DFT results

## scandium-doped tetragonal Hf0.5Zr0.5O2 (space group P42/nmc) with Sc on 6.25% of its cation sites and compensating vacancies on 1.56% of its O sites, lattice-matched to the polar phase's (001) plane under -2% biaxial strain, own minimum-energy orientation, cation disorder from a single Hf15Zr15Sc2O63 SQS
GGA-PBEsol results
remark: the same calculation in r2SCAN+rVV10 missed its lab check
average low-frequency dielectric constant at constant strain: 43.4
static permittivity normal to the film at fixed strain, with its fourfold axis in the film's plane: 59.3
smallest eigenvalue of the static εr tensor at zero strain change: 20.2
second-largest principal static permittivity at constant strain: 48.8
highest principal component of the static clamped-strain permittivity: 61.4

## amorphous InGaZnO4 of low density (5.53 g/cm³), Zn atom (bonded to 5 O; 3.37 Å from the defect) at interstitial H (charge -1; as H on metal; nearest metals In at 1.8 Å, In at 2.0 Å, In at 3.3 Å, Zn at 3.4 Å and Ga at 3.4 Å)
HSE06 on r2SCAN geometries results
remark: such values missed their lab check; a learned potential made the glass; usually not the lowest form at this charge
⁶⁷Zn C_Q: -11.4 MHz

## Al12Re (space group Im-3, no. 204), at the r2SCAN equilibrium geometry
HSE results
ρ₀λ figure of merit in the constant-mean-free-path approximation: 24.6 ×10⁻¹⁶ Ω m²

## amorphous In-Ga-Zn-O (In:Ga:Zn = 2:1:1), O atom (bonded to 2 In, 1 Ga and 1 Zn; 3.36 Å from the defect) at interstitial H (charge -1; as H on metal; nearest metals In at 1.8 Å, In at 2.3 Å, Zn at 2.4 Å, Zn at 3.0 Å and Zn at 3.1 Å)
r²SCAN results
remark: such values missed their lab check; a learned potential made the glass; usually not the lowest form at this charge; the sign means little, as η is near 1
electric quadrupole coupling constant C_Q of the O-17 nucleus: -1.37 MHz
electric field gradient asymmetry parameter: 1

## Al3Sc (space group Pm-3m), free-standing 0.71 nm thick (111) film, 3 atomic layers
RPBE on rescaled r2SCAN geometries results
remark: not checked against measurements
excess energy with respect to bulk at 0 K: 0.353 eV atom⁻¹
excess energy per unit nominal surface area at 0 K: 1.15 J m-2

## gas-phase reaction AlH2(SiMe3) → AlH + SiHMe3
ωB97M-V//PBE0-D3(BJ) results
remark: not checked against measurements
reaction enthalpy at 298 K: 84.7 kJ/mol
Gibbs free energy change of the reaction at 298 K and 1 bar: 51 kJ/mol
Gibbs free energy change of the reaction at 500 K and 1 bar: 28 kJ/mol
Gibbs free energy change of the reaction at 700 K and 1 bar: 4 kJ/mol

## amorphous In-Ga-Zn-O (In:Ga:Zn = 1:1:4), O atom (bonded to 4 Zn; 2.86 Å from the defect) at an O vacancy holding one H (charge -1; as H on metal; the missing O was bonded to 1 In, 1 Ga and 2 Zn; nearest metals Zn at 1.6 Å, In at 1.6 Å, Zn at 2.1 Å, Zn at 2.4 Å and Ga at 2.9 Å)
LAK on r2SCAN geometries results
remark: such values missed their lab check; a learned potential made the glass; it may ionize in a larger cell; metals trap two of the electrons, and in HSE06 such forms are almost never as stable as charge +1
electric quadrupole coupling constant C_Q of the O-17 nucleus: -2.41 MHz

## gaseous TaHF2, name: difluorohydridotantalum
ωB97M-V//ωB97X-D3(BJ) results
remark: a ground state's spin is unsure
proportion of Ta 5d character in the vertically ionised molecular orbital: 94 %
rms radius of the hole orbital for vertical ionization: 1.3 angstrom

## magnesium-doped Hf0.5Zr0.5O2 in the polar Pca2_1 phase, Mg on 3.12% of cation sites with compensating V_O on 1.56% of O sites, (001) epitaxial film, biaxial strain of 0%, alloy modelled by one Zr16Hf15MgO63 SQS, spatially uniform switching by oxygen transit through the metal planes, via Pbcm
r2SCAN+rVV10 results
remark: not checked against measurements
switching barrier Eb: 145.9 meV per formula unit
energy of the switched state referenced to the as-built state, dopants staying on the same sites: 0.6 meV per formula unit
ferroelectric polarization Ps along c, half of the total reversal 2P_s: 66.3 μC/cm2

## BaZrO3 (perovskite, 8 f.u. cell, 1 Ca in place of Ba), at zero stress
DFT-LDA results
remark: not checked against measurements
formation energy relative to 0.875 perovskite BaZrO3 + 0.125 perovskite CaZrO3: 94.0 meV per formula unit

## amorphous ternary oxide containing gallium and zinc in a mole ratio of 1 to 2, Zn atom (bonded to 5 O at 1.94 to 2.45 Å), pristine, quenched model 1
HSE06 on r2SCAN geometries results
remark: such values missed their lab check; a learned potential made the glass
⁶⁷Zn C_Q: -14.3 MHz

## amorphous SiO2 with 4.1 OH per nm², MoOCl4 adsorbed on a full inhibitor layer of bis(dimethylamino)dimethylsilane (bound by SiMe2(NMe2)2 + H* → SiC4H12N* + C2H7N; 2.1 per nm²), 1.45 nm² cell
r2SCAN+rVV10 results
remark: one patch of a glass that a learned potential made; the adsorbed precursor is ionized, so this holds only at about one per cell; the slab has a lower form
shortest oxygen–silicon distance, from the molecule to the surface: 3.15 angstrom
elevation of the precursor's Mo above the highest non-hydrogen atom of the undisturbed layer: 0.5 angstrom
sum of the Bader net atomic charges over the adsorbed molecule: -0.51 e